{"formula": "Zn2Ni3O5", "sg": "R-3m", "case": "spins alternating (11-20) planes", "xc": "DFT (PBE)", "largest on-site spin moment [μB]": 1.426, "total energy minus that of the run with ferromagnetic starting moments [meV per Ni atom]": 99.99}
{"formula": "AgTaO3", "sg": "Pm-3m", "case": "-3% biaxial strain in the (001) plane", "xc": "CHGNet 0.3.0 (machine-learned potential)", "remark": "without LO-TO splitting", "maximum zone-center phonon frequency (no LO-TO splitting) [cm^-1]": 635}